## amorphous Si2N2O, reaction Si-N + HF → Si-F + H-N of one molecule with one Si-N bond, at one 1.75 Å bond picked as typical, with the attacked Si bonded to 1 O and 3 N, and the leaving N to 3 Si at angles of 87° and 134° to the bond
r2SCAN+rVV10 results
remark: not checked against measurements; a learned potential made the glass
energy of the molecule beside the bond before it reacts (relative to the free gas and the empty glass): -0.61 eV

## the aqueous cleavage of the Si-Si bond of SiH2(OH)-SiH2SiH3 (a cluster model of silicon) by F⁻, 3 further explicit waters, etchant at 1 mol/L, associative path
LC-ωPBE-D3(BJ)/SMD//B3LYP-D4 results
remark: this method missed its lab check
Gibbs energy of the reactant complex relative to the separated reactants (25 °C): 22.7 kJ/mol
Gibbs energy of the first transition state relative to the separated reactants (Si-F forms, 25 °C): 56.0 kJ/mol
Gibbs energy of the first intermediate relative to the separated reactants (adduct, 25 °C): 39.9 kJ/mol
Gibbs energy of the second transition state relative to the separated reactants (Si-Si breaks, 25 °C): 71.3 kJ/mol
Gibbs energy of the second intermediate relative to the separated reactants (with the bond broken and a new group on the center, 25 °C): 60.3 kJ/mol
Gibbs energy of the third transition state relative to the separated reactants (H transfer, 25 °C): 56.3 kJ/mol

## Ta(NtBu)(NEt2)3 adsorbed on Ge(100)-(2×1), with one Cl on each dimer atom, not dissociated, surface concentration 0.39E14 cm-2
HSE06-D3//r2SCAN+rVV10 results
remark: not checked against measurements; the gap nearly closes, so it's sensitive to the cell and method
adsorption energy (negative if bound): -0.74 eV

## zinc blende gallium(III) phosphide (space group F-43m, cubic), germanium replacing gallium, charge state +1, free-carrier scattering neglected, defect concentration 1 × 10²⁰ cm⁻³
PBEsol (partly with r2SCAN force constants) + T-matrix and Boltzmann transport results
remark: the same calculation in r2SCAN missed its lab check on dopants that give free carriers; the defect's scattering is probably a little low
lattice thermal conductivity at 200 K: 145 W/(m K)
lattice thermal conductivity at 400 K: 61.3 W/(m K)
lattice thermal conductivity at 600 K: 36.3 W/(m K)

## single Ir adatom at an Sn-substituted A-type step of Ir(111), with every second edge atom replaced by Sn
r2SCAN+rVV10 results
remark: this method missed its lab check on metal adatoms; the adatom is metastable, as it's lower once it enters or rearranges the surface; the added element's arrangement is assumed
adsorption energy at the step's foot, from the free atom (negative if bound): -6.803 eV

## monolayer of GeS isostructural with SnS, at -2% strain along the armchair axis with the other axis held, uniform polarization reversal at fixed lattice, at the transition state
r2SCAN+rVV10 results
remark: not checked against measurements
shortest Ge-S distance (Ge with 5 neighbors): 2.33 Å
longest Ge-S distance (Ge with 5 neighbors): 3.31 Å

## bare AlN(10-10) surface, Ga atom (bonded to 3 C, and to N of the surface) of intact adsorbed GaMe3, adsorption density 1.08 nm⁻²
PBEsol ΔSCF on r2SCAN+rVV10 geometries results
remark: its lab check passed, but had no case like this; partly dissociated, with a bond stretched by over 18%; its calibration, in a metal, may not carry over; at best metastable, as a reacted form is lower
core-level Ga 2p3/2 binding energy (from the vacuum level of the adsorbate-free surface, calibrated to one measured line): 1121.76 eV

## one Ir atom on a free-standing trigonal-prismatic (1H) WSe2 monolayer with two adjacent Se top-bottom pairs missing, in its adsorbed configuration
r2SCAN+rVV10 results
remark: this method missed its lab check
distance from the sheet's mid-plane: 1.14 Å

## SiC (space group P63mc), single Shockley stacking fault (4,2) on (0001), 6H polytype, Zhdanov numbers counted towards the Si face, with 2×10²⁰ free electrons per cm³
HSE06 on r2SCAN geometries results
remark: not checked against measurements
fault energy: -10.5 mJ/m²

## Ni3Si (trinickel silicide) (space group Pm-3m, cubic), oxygen displaced off-center from the silicon lattice site
RPBE results
remark: not checked against measurements
formation energy relative to that of O's most stable site (extreme Ni-rich limit, where a native defect costs no energy): 0.00 eV
formation energy relative to that of O's most stable site (extreme Si-rich limit, where a native defect costs no energy): 1.85 eV
formation energy relative to that of O's most stable site (chemical potentials midway between their two extremes): 0.77 eV

## (-111) facet of monoclinic HfO2 hydroxylated to 2.3 terminal and 2.3 bridging OH sites per nm², band of the Hf-O stretch of OH bonded to Hf (mixed with the torsion of OH bonded to Hf; 2 modes per cell) at the reacting site before the step O-H* + HfI4 → O-HfI3* + HI, computational cell 1.3 nm² in area
r2SCAN+rVV10 results
remark: less sure, as it couples to atoms that were held
share of the named motion in the band: 71 %

## SiO2(101) surface (α-cristobalite) bearing 4.9 OH/nm² as single silanols, reaction O-AlMe2* → O-Al(CH2)* + CH4 (hydrogen transfer between ligands; following O-H* + AlMe3 → O-AlMe2* + CH4; the grafted Al is bonded to one O and one OH of the surface), slab model with a 1.63 nm² lateral cell
ωB97M-V//r2SCAN+rVV10 results
remark: not checked against measurements; a lower path may exist; other bonds change too
reverse barrier (from the adsorbed products): 4.42 eV